Simulation summary

1. InGa5As6 [P-4m2], neutral gallium-site vacancy (V_Ga) (site 3 of 3), 24-atom supercell, elemental reference states: hybrid DFT (HSE06) (remark: doubtful: it includes the strain energy of another functional's geometry) formation energy 4.11 eV
2. LaY3In2 [Pmc21], (110) surface, 9.3 Å film: BEEF-vdW calculated band gap 0.00 eV